Simulation summary

formula, space group, functional, m*_DOS (electrons) [m_0], effective density of states in the conduction band at 300 K [cm^-3], energy difference between the first and second conduction bands [eV], m_h* [m_0], hole density-of-states effective mass [m_0], effective density of states for holes at T = 300 K [cm^-3]
C2H2N8O3Pb, C2/c, r²SCAN+rVV10, 4.0, 2e+20, 0.14, 4.6, 9.2, 7e+20